{"formula": "hydrogen interstitial (H_i) in amorphous In-Sn oxide with In:Sn = 5:1", "case": "N = 155 atoms, sample 5", "xc": "HISS + transition-state theory with r2SCAN prefactors", "remark": "a learned potential made the glass; the activation energy is too high, to judge by measurements on In-Ga-Zn oxides", "activation energy of diffusion for the defect in the +1 charge state, 100–400 °C [eV]": 1.33, "log10 D0 (cm²/s), q = +1, 100–400 °C": -1.3}
{"formula": "hydrogen interstitial (H_i) in amorphous Sn-Zn oxide with Sn:Zn = 1:2", "case": "N = 154 atoms, sample 4", "xc": "HISS + transition-state theory with r2SCAN prefactors", "remark": "a learned potential made the glass; the activation energy is too high, to judge by measurements on In-Ga-Zn oxides", "activation energy of diffusion for the defect in the +1 charge state, 100–400 °C [eV]": 0.91, "log10 D0 (cm²/s), q = +1, 100–400 °C": -2.3}
{"formula": "hydrogen interstitial (H_i) in amorphous In-W oxide with In:W = 5:1", "case": "N = 165 atoms, sample 3", "xc": "HISS + transition-state theory with r2SCAN prefactors", "remark": "a learned potential made the glass; the activation energy is too high, to judge by measurements on In-Ga-Zn oxides", "activation energy of diffusion for the defect in the +1 charge state, 100–400 °C [eV]": 1.21, "log10 D0 (cm²/s), q = +1, 100–400 °C": -1.7}
{"formula": "H_i defect in amorphous In-Ga-Sn oxide, cation ratio In:Ga:Sn = 4:1:1", "case": "N = 155 atoms, sample 5", "xc": "r2SCAN + transition-state theory", "remark": "a learned potential made the glass; the activation energy is too high, to judge by measurements on In-Ga-Zn oxides", "activation energy of diffusion for the defect in the +1 charge state, 100–400 °C [eV]": 1.42, "log10 D0 (cm²/s), q = +1, 100–400 °C": -1.1}